compound; symmetry; case; theory; remark; result
adsorbed Pt atom on suspended single-layer penta-PdSe2; -; -; HSE06; a charge is only barely stable; "q at EF = E_VBM + Eg/2 0.00 e; upper limit of the stable charge-state range 1 e; most negative stable charge state -1 e"
wurtzite Zn0.67Mg0.33O doped with Si (4.17% of cation sites), charge-compensated by cation vacancies (4.17% of cation sites); -; cell and ions relaxed to zero stress, single Zn28Mg16Si2O48 SQS cell; PBEsol; not checked against measurements; "static dielectric constant in the c-plane, strain-clamped 8.19; static relative permittivity εr along c at constant strain 9.33"
an O vacancy near the interface of Hf0.5Zr0.5O2/SiO2 on Si(001); -; 2.2 Å into the amorphous SiO2 from interface 4, the lower (001) face of Si against SiO2, at a site bonded to 2 Si; r2SCAN; "one site in one model; one charge is only metastable; a nearby site is lower; a lower state of another sort isn't counted; the same calculation in HSE06 missed its lab check"; (+2/+1) charge transition level above the Si VBM -1.01 eV
14.9 Br/nm² adsorbed on the initially bare 4H-SiC (11-20) surface; -; 1.07 nm² slab cell; r2SCAN+rVV10; a rebuilt layer, which a real surface needn't reach; "⟨q_Bader⟩ before modification, surface Si sites taking up 1 added Br 2.82 e; average Bader charge on surface Si atoms with 1 added Br, after surface modification 2.80 e; mean interatomic distance, prior to modification, along the Si–C back bonds that stay intact, for surface Si binding 1 added Br 1.845 Å; dbb(Si–C), mean over intact back bonds, after modification, surface Si bonded to 1 added Br 1.838 Å"
near-interfacial silicon vacancy in a SiO2/Si0.5Ge0.5 heterostructure ((001) orientation, Si0.5Ge0.5 strained in plane to match silicon); -; in the Si0.5Ge0.5, 4.9 Å away from interface 1, site bonded to 2 germanium and 2 silicon atoms; HSE06; "one site in one model; this method missed its lab check"; Fermi-contact term A_iso for Si-29, atom of highest spin density, q = +1 -323.9 MHz
reaction MoHCp(CO)3* + O* → MoH(CO)3* + cyclo[CH(O)CHCHCHCH]* on Mo(110) precovered with 11.4 O per nm²; -; slab cell with a surface area of 1.75 nm²; optB88-vdW//rev-vdW-DF2; "the same calculation in rev-vdW-DF2 missed its lab check on clean surfaces' barriers; the layer has a lower arrangement that the search missed; the barrier may be far too high, as the path may not begin at the reactant's lowest pose; only an estimate, as no saddle converged; the clean surface's cell may differ in width; the clean surface's value is doubtful"; ETS(covered) − ETS(clean), both relative to the gas phase 3.57 eV
a-Si3N4 terminated by F (4.3 nm⁻²) and NH (4.3 nm⁻²); -; C atom (bonded to 2 C and N) of intact adsorbed aniline, θ = 0.86 nm⁻²; PBEsol ΔSCF on r2SCAN+rVV10 geometries; "not checked against measurements; one small patch, and a learned potential made the glass; the surface is metastable, as it has a lower form"; ΔEB(C 1s) relative to C bound to N and 2 C in aniline(g) -0.13 eV
reaction Ni(dmap)2* → Ni(CH3N(CH3)CH2C(CH3)O)(dmap)* + H* on Ni/Si-terminated NiSi(111) precovered with 5.2 Cl per nm²; -; 1.54 nm² cell, dmap: 1-dimethylamino-2-propoxide; rev-vdW-DF2; "this method missed its lab check on clean surfaces' barriers; the layer rearranges into a higher form than its reference, and a lower one may exist; the search may have missed a lower arrangement of the layer"; "forward barrier Ea,fwd, referenced to the adsorbed reactant 1.53 eV; saddle-point energy with respect to the gaseous reactant -1.18 eV"
monoclinic HfO2(010) slab contacted on both sides by TiN(001); -; "Ti atom (bonded to 5 N at 2.05 to 2.12 Å; 2.3 Å from the defect's centre; in the electrode's outer plane) at an O vacancy (2.2 Å into the monoclinic HfO2(010) from the electrode's outer plane) in a stack"; PBEsol ΔSCF on r2SCAN geometries; "atoms' shifts narrowly missed their lab check; one small model of the interface; the stack has a lower, rebuilt form"; "Ti 2p3/2 CEBE (zero at EF, scale calibrated to one measured line) 455.49 eV; shift in the titanium 2p binding energy from its average in the interior of the electrode in the structure without the defect -0.03 eV; ΔE_init(Ti 2p) relative to the mean binding energy inside the electrode of the defect-free cell -0.04 eV; Ti 2p final-state shift vs. the mean peak position in the electrode interior in the absence of the defect 0.01 eV"
an extra B atom in amorphous Ru46W28N26; -; relaxed from the largest voids, mean over sites; r2SCAN; a learned potential made the glass; "atoms-in-molecules (AIM) charge on B in its relaxed site 0.77 e; V_Bader(B) at the energy minimum 5.8 Å3; magnetic moment of B at rest 0 Bohr magnetons; first-neighbour distance of the B atom at its local energy minimum 1.55 Å"
In-Ga-Zn oxide (amorphous, 1:4:1 metal atomic ratio); -; "In atom (bonded to 5 O; 3.63 Å from the defect) at interstitial H (charge +1; as a hydroxyl; nearest metals Ga at 2.3 Å, In at 2.8 Å, Ga at 3.0 Å, Zn at 3.1 Å and Ga at 3.2 Å)"; HSE06 on r2SCAN geometries; "such values missed their lab check, which had only other elements; a learned potential made the glass; includes a lasting rearrangement of the glass"; ¹¹⁵In NQCC (C_Q) -106 MHz
zinc-blende gallium arsenide; #216; (B_Ga + As_Ga) complex, ground-state structure at each charge state q; r2SCAN; -; "minimum eigenvalue of the elastic dipole tensor P(q = +2), electron chemical potential at the VBM (positive for a defect that expands the host) -6.4 eV; middle eigenvalue of the elastic dipole tensor, charge state +2, EF at the valence band maximum (positive for lattice expansion) -6.1 eV; largest principal value of the elastic dipole tensor in charge state +2 with the Fermi level at the VBM (positive for lattice expansion) -5.7 eV"
NiCl2(10-14); -; ligand transfer Cl* + H(Me2amd) → Me2amd* + HCl (Me2amd = N,N'-dimethylacetamidinate), which hands Me2amd to a top Ni atom (originally bonded to 5 Cl), 1.44 nm² cell; r2SCAN+rVV10; -; bond distance of the new N–Ni bond in the final state 2.03 Å
rutile TiO2 with 1 In for Ti and 1 Ta for Ti in 16 formula units; -; lowest arrangement found, stress-free, space group Cm; r2SCAN+rVV10; "not checked against measurements; the rutile cell can't hold a distortion that may lower it"; "O weight at the valence band maximum (VBM) 0.98; normalized projection of the CBM onto Ti atoms 0.89; normalized projection of the CBM onto Ta atoms 0.06; normalized projection of the CBM onto O atoms 0.05"
3C-SiC (F-43m) containing 1.5×10²¹ cm⁻³ of substitutional Tl_C (3.12% of the C sublattice); -; periodic dopants in charge state q = 0, undoped lattice parameters from r2SCAN, w/o SOC; r2SCAN; not checked against measurements; "calculated mean energy of the lowest majority-spin impurity band in the gap above the valence band edge 1.34 eV; calculated bottom of the lowest majority-spin impurity band in the gap, above the valence band edge 1.19 eV; calculated lowest majority-spin in-gap IB top above the VBM 1.68 eV; filling of the lowest majority-spin dopant-induced band inside the gap 100 %; Tl-projected weight of the lowest spin-majority gap impurity band 30 %; percentage of the lowest majority-spin in-gap impurity band on the neighbors of Tl 25 %"
Tb:Hf0.5Zr0.5O2 in the antipolar Pbca phase, 12.5 cation% Tb, with compensating V_O on 3.12% of O sites; -; cell and ions relaxed to zero stress, single Hf14Zr14Tb4O62 SQS cell; r2SCAN; not checked against measurements; "shortest pseudocubic lattice parameter 5.082 Å; intermediate pseudocubic lattice constant 5.146 Å; longest cell edge in the pseudocubic setting 5.276 Å"
MoC; P-6m2; Pt on C's site; PBEsol on r2SCAN geometries; not checked against measurements; Pt impurity formation energy, referenced to bulk Pt and diamond 7.09 eV
substitutionally Te-doped Σ9 (221)[1-10] symmetric tilt boundary in fcc Cu; -; Te at one atom per 0.39 nm² of GB, loading along the GB normal at 0 K, no Poisson relaxation, 80-site bicrystal cell, narrowest dimension 5.1 Å, GB separation 12 Å, strain from clean bicrystal length L0, σ > 0 in tension; RPBE; not fully relaxed; normal stress under 21% tensile strain 4.9 GPa
2H-aluminum nitride; -; Cr_Al, net spin moment: 4 μB for charge -1, 5 μB for charge -2; HSE06; such values missed their lab check; luminescence band width at 0 K for capture of a hole by the defect with charge -2 0.51 eV
MgZnSe2; P-4m2; Rh on Mg's site, an ordered alloy; DD-RSH-CAM; -; luminescence band width at 300 K for capture of a hole by the defect with charge -1 0.36 eV
amorphous Ga-Zn mixed oxide with a molar Ga-to-Zn ratio of 2:1; -; "Ga atom (bonded to 4 O and 1 H; to 4 O without the defect; 1.75 Å from the defect) at an O vacancy with one H 3.6 Å away (charge -1; as H on metal; the missing O was bonded to 2 Ga and 1 Zn; the metals nearest to the vacant site are Ga at 1.5 Å, Ga at 1.6 Å, Zn at 2.1 Å, Ga at 3.2 Å and Ga at 3.2 Å)"; LAK on r2SCAN geometries; "such values missed their lab check; a learned potential made the glass; metals trap two of the electrons; includes a lasting rearrangement of the glass"; ⁷¹Ga quadrupole coupling constant (C_Q) -18.8 MHz
amorphous Ga-Zn mixed oxide with a molar Ga-to-Zn ratio of 5:1; -; "O atom (bonded to 3 Ga; 3.17 Å from the defect) at interstitial H (charge -1; as H on metal; nearest metals Ga at 1.5 Å, Zn at 2.2 Å, Ga at 2.7 Å, Ga at 3.0 Å and Ga at 3.3 Å)"; LAK on r2SCAN geometries; "such values missed their lab check; a learned potential made the glass; usually not the lowest form at this charge; includes a lasting rearrangement of the glass"; C_Q(¹⁷O) 3.95 MHz
gas-phase dissociation Sn(NHMe)(NEtMe) → Sn(NHMe) + NEtMe; -; -; CCSD(T)//ωB97X-D3(BJ); not checked against measurements; 0 K bond dissociation energy 2.73 eV
SiBr3CH3* on Si-terminated Mo5Si3(110); -; -; detailed balance with unit sticking on rev-vdW-DF2; "this method missed its lab check on binding energies; an adsorbed state has a lower form, perhaps behind a barrier"; "log10 of the desorption rate constant in s⁻¹ at 200 °C 12.4; log10 of the desorption rate constant in s⁻¹ at 300 °C 13.1; log10 of the desorption rate constant in s⁻¹ at 400 °C 13.5"
A-lanthanum oxide; -; (V_O + Ge_La) complex, charge +1, on the O site with 4 La at 2.37 to 2.45 Å, atom: O with 5 La at 2.41 to 2.77 Å, 3.5 Å from the defect; r2SCAN; -; "net Bader charge on O in the ground state -1.41 e; O Bader charge variation ΔQ with respect to the perfect lattice 0.03 e"
clean GaSb(110) surface; -; reaction N (adatom) + Sb (top layer) → N (top layer) + Sb (adatom) (incorporation of an adatom), in-plane supercell area 1.58 nm²; r2SCAN+rVV10; includes a rearrangement of the surface; net Bader charge of the top-layer N atom -1.54 e
disilicon dinitride oxide (Si2N2O); #36; (P_Si + Al_Si) complex, charge 0, atom: P with 1 O at 1.52 Å and 3 N at 1.65 Å, part of the defect; PBEsol ΔSCF on r2SCAN geometries; such values missed their lab check, which had only other elements; P 2p XPS chemical shift vs. P on the Si site (q = +1) -0.88 eV
ordered Hf0.5Zr0.5O2; #2; K_i, ordered alloy, chemical potentials referenced to the elemental phases; HSE06; "a lower state may be missing; not checked against measurements"; "midgap formation energy 4.32 eV; lowest-formation-energy charge state at midgap 1 e; E_f(q = +1, EF = E_VBM) 1.59 eV; E_f(q = 0, EF = E_VBM) 6.43 eV"
periclase (magnesium oxide); -; (F_O + B_Mg) complex, charge state +2; r2SCAN; such values missed their lab check, which had only other elements; "initial-state Mg 2p BE shift vs. the perfect crystal (avg. of 2 atoms, 2.3 Å from defect center) 1.25 eV; initial-state Mg 2p BE shift vs. the perfect crystal (avg. of 2 atoms, 2.7 Å from defect center) 0.75 eV; Mg 2p binding energy shift relative to defect-free bulk in the initial-state approximation (single atom 2.9 Å from the defect centre) 1.09 eV; Mg 2p binding energy shift relative to defect-free bulk in the initial-state approximation (single atom 3.5 Å from the defect centre) 0.78 eV; initial-state Mg 2p BE shift vs. the perfect crystal (avg. of 2 atoms, 3.6 Å from defect center) 1.06 eV"
amorphous In-Ga mixed oxide with a molar In-to-Ga ratio of 3:1; -; O atom (neighbours In at 2.05 Å (which has 5 O), In at 2.11 Å (6 O), In at 2.12 Å (5 O)), no defects, quench #8, broadening = 1 eV, energy calibrated to expt. ZnO peak; LAK with a full core hole on r2SCAN geometries; "not checked against measurements; a learned potential made the glass"; "O K-edge absorption intensity at the top of peak 1 of 5 (as a cross section) 1.10 Mb; O K-edge XAS intensity at the top of peak 2 of 5 (as a cross section) 0.83 Mb; O K-edge XAS peak height (absolute cross section, 3rd of 5 peaks) 0.51 Mb; σ_abs at the 4th of 5 O K-edge maxima 0.45 Mb; σ_abs at the 5th of 5 O K-edge maxima 0.51 Mb"
an O vacancy holding one H in amorphous In-Ga-Zn oxide (In:Ga:Zn = 4:1:1); -; mean over sites; HSE06 (relaxed in HSE06) + transition-state theory with r2SCAN prefactors; "a learned potential made the glass; not checked against measurements; in r2SCAN it would probably ionise first at some sites"; common logarithm of the jump frequency in s⁻¹, lowest-barrier step from H on a metal to a hydroxyl group, charge +1, 100 °C -1.8
diffusion of the F interstitial or interstitialcy along the (11-21) twin boundary in WC-type TaN; -; -; PBEsol; not checked against measurements; "migration activation energy Ea,m parallel to [1-100] 1.88 eV; migration activation energy Ea,m parallel to [11-2-6] 2.00 eV; migration barrier along the easiest direction, referenced to bulk -1.38 eV; migration barrier in the easiest direction minus the bulk's, plus the segregation energy -2.70 eV"